Calculated properties

B2 HfRu in Pm-3m; DFT-PBE; density of states within about 0.2 eV of the Fermi energy: 0.232 states/eV per atom; average band velocity magnitude at EF: 6.851 10⁵ m/s; Voigt–Reuss–Hill shear modulus: 96.18 GPa; polycrystalline Young's modulus (Hill): 249.0 GPa; elastic stiffness constant C11: 376.0 GPa; elastic stiffness constant C12: 114.5 GPa
Cs2CuAsBr6 in Fm-3m; SevenNet-0 (machine-learned potential) (remark: without LO-TO splitting); highest-frequency Γ mode without LO–TO splitting: 160 cm^-1
Ir2FeSn in Fm-3m; DFT-PBEsol; density of states within about 0.2 eV of the Fermi energy: 1.453 states/eV per atom; average band velocity magnitude at EF: 1.734 10⁵ m/s; spin polarization P close to the Fermi level: -70.13 %; maximum site-projected spin moment: 2.985 Bohr magnetons
SrPbBr4 in P4/nmm; PET-MAD-S 1.6+D3(BJ) (machine-learned potential); lowest ω_opt(Γ) (< 0 if imaginary): -48.22 cm^-1
Rb2TeCl3I3 in R3m; DFT-PBEsol; volume per atom: 38 Å³/atom
MgCdZnO3 in Cmc21; WC (remark: doubtful: it includes the strain energy of another functional's geometry); formation energy from the elements: -1.8 eV/atom
Mn2PBr in Cm; DFT (r2SCAN); net magnetic moment μ: 0.0 Bohr magnetons per atom
HfSi5N8 in R-3m; MACE-MPA-0+D3(BJ) (machine-learned potential); formation energy from the elements: -1.1 eV/atom